tetragonal MnIrCu2 [I4/mmm] by SevenNet-0 (machine-learned potential) => enthalpy of formation 0.01 eV per atom
Ti$_{3}$RhCo$_{2}$ [P4/mmm, no. 123] by BLYP (remark: doubtful: it includes the strain energy of another functional's geometry) => enthalpy of formation -0.49 eV per atom
Pd2GeSb [Pmc21] by PET-OMAD-S (machine-learned potential) => enthalpy of formation -0.44 eV per atom
Sn$_{2}$ZrS$_{4}$Se$_{2}$ [P3m1, no. 156] by DFT-LDA => enthalpy of formation -0.82 eV per atom